Calculated properties

CoSrKH6 (F-43m) by r2SCAN → energy above the convex hull 0.0 meV atom⁻¹, cohesive energy (E_coh) 2.84 eV/atom, mass density 2.97 g/cc
barite-type barium tetrafluoroberyllate by r2SCAN → energy above the convex hull 0.0 meV atom⁻¹, cohesive energy (E_coh) 5.50 eV/atom, mass density 4.49 g/cc
(H3O)LiSO4 (Pna21) by r2SCAN → energy above the convex hull 10 meV atom⁻¹, cohesive energy (E_coh) 4.03 eV/atom, mass density 2.05 g/cc
TlK2RbCl4 (P2/m) by r2SCAN+rVV10 → energy above the convex hull 12 meV atom⁻¹, cohesive energy (E_coh) 3.29 eV/atom, mass density 3.32 g/cc, spin-orbit-corrected formation energy per atom -1.984 eV/atom